| formula | symmetry | system | method | remark | result |
|---|---|---|---|---|---|
| rock salt magnesium monoxide | - | Co substituting for Mg (Co_Mg), spin-polarized, total moment 0 μB at charge state +1 and 1 μB at charge state 0, not the lowest-energy structure but a metastable one at charge state 0 | DD-r2SCAN | the spin is unsure; a lower electronic state was found | (+/0) donor level above the valence band 2.96 eV; (+/0) donor level below the conduction band 5.66 eV |
| C-type yttrium sesquioxide | - | Co substituting for Y (Co_Y), Y site surrounded by 6 O atoms averaging 2.28 Å away, m_tot(q = +3) = 5 μB, m_tot(q = +2) = 6 μB | r2SCAN | the same atoms are lower as another defect; may be a broken-symmetry spin state; the spin is unsure; one charge would lose its carrier to a band; the host itself traps this carrier about as well; this method missed its lab check | (3+/2+) triple donor level above the valence band -0.39 eV; (3+/2+) triple donor level below the conduction band 5.06 eV |
| cubic diamond (carbon) | - | substitutional In (In_C), spin magnetic moments of 1 and 0 μB in charge states 0 and -1, respectively | HSE06 | - | (0/-) acceptor level above the valence band 1.62 eV; (0/-) acceptor level below the conduction band 3.67 eV |
| alpha-quartz germanium(IV) oxide | P3₁21 | N substituting for O adjacent to Hf substituting for Ge (N_O–Hf_Ge), charge-state-specific ground-state geometry | DD-r2SCAN | the pair may not be bound; not checked against measurements | (+/0) donor level above the valence band 3.53 eV; pressure dependence of the (+1/0) level above E_V, d(E_T − E_V)/dP 41 meV/GPa; pressure dependence of the (+1/0) level depth below E_C, d(E_C − E_T)/dP 6 meV/GPa |
| hexagonal gallium mononitride | - | Li substituting for Ga adjacent to Ge substituting for Ga (Li_Ga–Ge_Ga), spin magnetic moments of 2 and 1 μB in charge states +1 and 0, respectively | HISS | this method missed its lab check | (+/0) donor level above the valence band 0.64 eV; (+/0) donor level below the conduction band 3.42 eV |
| interstitial Pt in amorphous Al₂O₃ | - | mean over the most stable site of each cell | PBEsol on r2SCAN geometries | not checked against measurements; a learned potential made the glass; charge or spin leaves the guest in some cells; an electronic state is unsure; this method may prefer other sites; inside a band | (4+/3+) transition level above the valence band -0.82 eV |
| monoclinic hafnium(IV) oxide | - | Cu in an interstitial position adjacent to Zr substituting for Hf (Cuᵢ–Zr_Hf), charge-state-specific ground-state geometry | HSE06 | not checked against measurements | (+/-) transition level above the valence band 4.76 eV; pressure dependence of the (+1/-1) level above E_V, d(E_T − E_V)/dP 15 meV/GPa; pressure dependence of the (+1/-1) level depth below E_C, d(E_C − E_T)/dP -14 meV/GPa |
| HfSiO4 | I41/amd | Nb on Si's site | HSE06 | less sure for a partly filled d or f shell; the host's gap may be too narrow; this method missed its lab check | (+/0) donor level above the valence band 4.82 eV; (+/0) donor level below the conduction band 2.43 eV; (0/-) acceptor level above the valence band 5.79 eV; (0/-) acceptor level below the conduction band 1.45 eV; (-/4-) transition level above the valence band 6.49 eV; (-/4-) transition level below the conduction band 0.76 eV |